DFT-r2SCAN run on (110)-oriented Ti₄NiCd₄ surface (space group I4/mmm) finished: O adsorption energy (r2SCAN) = -2.44 eV
DFT-r2SCAN run on (100)-oriented TiPd₈ surface (space group I4/mmm), slab: large finished: O adsorption energy (r2SCAN) = -0.36 eV
DFT-r2SCAN run on (0001)-oriented hexagonal ditungsten trinitride surface, slab: large finished: O adsorption energy (r2SCAN) = -1.29 eV
DFT-r2SCAN run on (001)-oriented Td-molybdenum ditelluride surface, slab: large finished: O adsorption energy (r2SCAN) = 2.19 eV, ΔE_OOH* (r2SCAN) = 4.37 eV, r2SCAN adsorption energy of O relative to that of OOH = -2.17 eV